When Hf replacing Sb in BiSbSeTe2 in R3m, rhombohedral (1/7 substitution) is calculated with SevenNet-l3i5 (machine-learned potential) (remark: doubtful: it includes the strain energy of another functional's geometry), the energy of substitution is -2.04 eV. We ran DFT-PBEsol on the (100) surface plane of Ge3Si in C2/m, monoclinic (6.5 Å film with H-terminated surfaces) and found that its surface energy referenced to the bulk and molecular H2 is 0.304 J m-2. We ran vdW-DF-cx on La4S3Te3 in Cm, monoclinic and found that its calculated largest eigenvalue gap in the neighborhood of the Fermi level is 0.846 eV and its calculated E_LUMO − E_HOMO is 0.846 eV. When the (010) surface plane of IrTiSi2 in P2_1/m, monoclinic (8.0 Å slab) is calculated with DFT-PBE (remark: doubtful: it includes the strain energy of another functional's geometry), the γ_surf is 1.35 J m-2. We ran DFT-r2SCAN on the (110) surface of zinc-blende AlP in F-43m (3.9 Å film) and found that its ionisation energy is 6.29 eV. We ran r²SCAN+D3(BJ) on a slab model of the (110) surface of CdSe (approximately 9 Å thick, with Te on the outermost Se sites) and found that its ionisation energy is 5.44 eV. When AlKF4 in P4/mbm, tetragonal is calculated with DFT-HSE06, the calculated energy band gap is 9.47 eV. We ran DFT-PBE on the (110) surface of β-SrSi2 in I41/amd (4.7 Å film) and found that its N(E) within ~0.2 eV of E_F is 0.356 states/eV per atom. We ran DFT-PBEsol on a 2D sheet of HfNI (in-plane strain ε_xx = ε_yy = -2%) and found that its conduction band minimum below the vacuum level is 3.94 eV. When P replacing C in VTl2CS in P-6m2, hexagonal (1/7 substitution) is calculated with DFT-PBEsol, the lattice parameter a is 3.529 Å, the lattice parameter c is 9.268 Å, the average distance from the dopant site to its 3 nearest neighbors is 2.362 Å and the relative change in volume per atom is 3.107 %. When Sb replacing Se (site 2 of 3) in W2SSe3 in P3m1, trigonal (1/12 substitution) is calculated with DFT (LDA) (remark: doubtful), the total spin magnetic moment of the cell is 0.000 μB and the largest local magnetic moment (spin contribution) is 0.000 μB. When the (010) surface plane of La3SiI5 in P-1, triclinic (8.7 Å slab) is calculated with DFT-r2SCAN, the ionisation energy is 3.97 eV.